DFT results

* cubic yttrium(III) oxide, N_O–Hf_Y pair, charge +1, spin 1/2, on the Y site with 6 O at a mean 2.28 Å, about C1 symmetry, nucleus: Y with 5 O at 2.24 to 2.33 Å and 1 N at 2.40 Å, 2.4 Å from the atom with the most spin: hybrid DFT (HSE06) (remark: the isotropic part lacks core polarization) ⁸⁹Y HFC principal value (smallest in magnitude) 5.06 MHz, yttrium-89 principal hyperfine coupling of intermediate magnitude 5.98 MHz, ⁸⁹Y principal hyperfine coupling constant (largest in magnitude) 6.13 MHz
* HZO in #7, Y_Zr–Ta_Hf pair, polar orthorhombic phase, Hf and Zr in alternate (001) planes, charge +1, spin 1/2, about C1 symmetry, nucleus: Y with 8 O at 2.19 to 3.02 Å, part of the defect, 2.38 Å from the atom with the most spin: hybrid DFT (HSE06) (remark: a lower, rearranged state exists; the isotropic part lacks core polarization) ⁸⁹Y HFC principal value (smallest in magnitude) 0.34 MHz, yttrium-89 principal hyperfine coupling of intermediate magnitude 1.91 MHz, ⁸⁹Y principal hyperfine coupling constant (largest in magnitude) 2.02 MHz
* quartz-type germanium oxide, Y_Ge–N_O pair, charge 0, spin 1, about C1 symmetry, nucleus: Y with 5 O at 2.04 to 2.84 Å and 1 N at 2.56 Å, part of the defect, 2.56 Å from the atom with the most spin: hybrid DFT (HSE06) (remark: the isotropic part lacks core polarization) ⁸⁹Y HFC principal value (smallest in magnitude) 0.37 MHz, yttrium-89 principal hyperfine coupling of intermediate magnitude 1.05 MHz, ⁸⁹Y principal hyperfine coupling constant (largest in magnitude) 1.12 MHz